Computed values

fluorite-type LuH2 in Fm-3m, (110) surface, 10.6 Å film
functional: revPBE+D3(BJ)
N(E) within ~0.2 eV of E_F: 0.236 states/eV per atom

PbSiGe2 in Cm, monoclinic
functional: r²SCAN
N(E) within ~0.2 eV of E_F: 0.068 states/eV per atom